1. orthorhombic Ag<sub>3</sub>Si (silver silicide) (Pmm2, No. 25): r2SCAN meta-GGA near-Fermi-level density of states (DOS, window half-width ≈ 0.2 eV) 0.268 states/eV per atom, average Fermi velocity 10.01 10⁵ m/s
2. Ta4Pt (Fmmm): r²SCAN+D3(BJ)+SOC near-Fermi-level density of states (DOS, window half-width ≈ 0.4 eV) 0.949 states/eV per atom
3. CaGa2Sb2O7 (R32): HSE06 hybrid DFT calculated E<sub>g</sub> (direct) 4.525 eV
4. ZnSe (P42/mnm): HSE06 hybrid DFT calculated E<sub>g</sub> 2.57 eV; vs observed: ZnSe (F-43m): band gap 2.8 eV (0 K)
5. LiBa2AgAs2 (P-6m2): DFT (PBEsol) elastic modulus C<sub>13</sub> 26.24 GPa, elastic modulus C<sub>33</sub> 63.85 GPa, elastic modulus C<sub>44</sub> 30.22 GPa, ν<sub>H</sub> 0.224, longitudinal wave speed c<sub>L</sub> in a polycrystal 3.956 km/s, polycrystalline transverse sound velocity 2.360 km/s
6. VMoC2 (R3m): r²SCAN+SOC atomic volume 9.7 Å^3/atom
7. PtNiGe2Si2 (R-3m), +2.4% uniaxial strain along [0001]: MACE-MPA-0 (machine-learned potential) (remark: without LO-TO splitting) highest-frequency Γ mode without LO–TO splitting 254 cm-1
8. monoclinic AgAu<sub>3</sub>Br<sub>3</sub>I (Cm, No. 8): PET-OMat-S (machine-learned potential) formation energy -0.24 eV/atom
9. monoclinic HfWTi<sub>2</sub>Si<sub>4</sub> (hafnium tungsten titanium silicide) (Pm, No. 6), fixed HfZrTi<sub>2</sub>Si<sub>4</sub> cell: r²SCAN+SOC near-Fermi-level density of states (DOS, window half-width ≈ 0.2 eV) 0.523 states/eV per atom
10. Ti3Cu2Al (P4/mmm): r2SCAN meta-GGA ρ(300 K) 33.4 μΩ-cm
11. orthorhombic Li<sub>3</sub>VSe<sub>2</sub>Te<sub>2</sub> (Cmm2, No. 35): DFT-LDA (remark: doubtful) m<sub>h</sub>* (harmonic average over directions) 1.122 mₑ
12. AlB2-type ZrB<sub>2</sub> (P6/mmm, No. 191): BEEF-vdW formation energy -1.02 eV/atom; vs observed: formation enthalpy -76.7 kcal/mol (reference value adopted for thermochemical estimates)
13. trigonal Be<sub>2</sub>CdZn<sub>3</sub>Te<sub>6</sub> (beryllium cadmium zinc telluride) (P3m1, No. 156), shear strain of +3% between the [1-100] and [11-20] directions: r2SCAN meta-GGA strain energy per atom 2.091 meV atom⁻¹, shear stress 0.808 GPa
14. RhCdIn (Imma): DFT (PBEsol) longitudinal wave speed c<sub>L</sub> in a polycrystal 4.433 km/s, polycrystalline transverse sound velocity 2.366 km/s, Debye temperature from elastic wave velocities 287.5 K
15. rhombohedral CsLi<sub>2</sub>BiBr<sub>6</sub> (cesium lithium bismuth bromide) (R-3, No. 148): r2SCAN meta-GGA (remark: without LO-TO splitting) highest-frequency Γ mode without LO–TO splitting 246 cm-1
16. rhombohedral Ga<sub>2</sub>S<sub>3</sub> (gallium sulfide) (R-3, No. 148): MS-B86bl calculated E<sub>g</sub> 0.59 eV; vs observed: Ga2S3 (Cc): band gap 2.8 eV